Simulation summary

According to CCSD(T)//ωB97X-D3(BJ), the gas-phase dissociative electron attachment e⁻ + SiMe3(NHtBu) → SiMe2(NHtBu) + CH3⁻ (remark: not checked against measurements) has a thermochemical threshold energy at 0 K of 3.83 eV.

At the B2GP-PLYP-D3(BJ)//ωB97X-D3(BJ) level, the gas-phase dissociative ionization e⁻ + SiF(NMe2)2 → SiF(NMe2) + NMe2⁺ (rearranged) + 2 e⁻ (remark: not checked against measurements) shows a thermochemical threshold energy at 0 K of 7.65 eV.

According to B2GP-PLYP-D3(BJ)//ωB97X-D3(BJ), the gas-phase dissociative ionization e⁻ + MoO2H(iPr-amd) → Mo(O)H(iPr-amd)⁺ + O + 2 e⁻ (iPr-amd: N,N'-diisopropylacetamidinato) (remark: not checked against measurements) has a thermochemical threshold energy at 0 K of 12.95 eV.

According to ωB97M-V//ωB97X-D3(BJ), the gas-phase dissociative ionization e⁻ + CrO2(OiPr)2 → CrO2(OiPr)⁺ (rearranged) + OiPr + 2 e⁻ (remark: not checked against measurements) has a thermochemical threshold energy at 0 K of 11.13 eV.